GW (G₀W₀@PBEsol) predicts that Si2N2O (Cmc21) (-1.2% biaxial strain in the (001) plane) has a theoretical smallest direct gap of 7.277 eV.
PBEsol gives ScAl3O6 (Cm) a formation energy of -3.12 eV/atom.
PBEsol gives wurtzite MgO (P63mc) (on the lattice of ZnO) a mean distance to the nearest neighbour of 1.966 Å and a mean distance from the Mg site to its 4 nearest neighbours of 1.972 Å.
PBE predicts that orthorhombic Ta2O5 (Cmmm) (-0.5% equibiaxial strain in (100)) has a hole mass (harmonic mean over directions) of 2.207 m_e, an energy relative to the unstrained cell of 1.137 meV/atom and a mean in-plane stress, positive in tension of -2.437 GPa.